DFT results

Crystal, Case, Theory, Fermi contact hyperfine coupling a_iso of ¹⁷O [MHz], A_dip(¹⁷O) (A∥ = A_iso + 2A_dip) [MHz], Quadrupolar coupling constant χ of oxygen-17 [MHz], Spin density integrated over the atom's Voronoi cell [electrons]
corundum (aluminum oxide), "Ir_Al, charge +3, spin 3/2, about C3 symmetry, nucleus: O with 4 Al at 1.84 to 2.03 Å, 3.49 Å from the atom with the most spin, mean of 3 alike", PBEsol on HSE06 geometries, -1.35, -1.83, 1.81, 0.030